Calculated properties

TiTa2MoO6 (space group R3) was studied in vdW-DF2, where its density of states N(E) averaged over approximately EF ± 0.2 eV equals 0.391 states/eV per atom, its spin polarization near EF equals 28.87 % and its largest on-site spin moment equals 0.879 μ_B.

Within DFT (PBEsol), monoclinic La3Ni4Ga2 (space group C2/m) is found to have a density of states N(E) averaged over approximately EF ± 0.2 eV of 0.787 states/eV per atom.

Within revTPSS, rhombohedral In4NPSb2 (space group R3m) is found to have a density of states N(E) averaged over approximately EF ± 0.2 eV of 0.154 states/eV per atom.

BaMg2Ge2 (space group I4/mmm) was studied in DFT (PBEsol), where its density of states N(E) averaged over approximately EF ± 0.2 eV equals 0.363 states/eV per atom.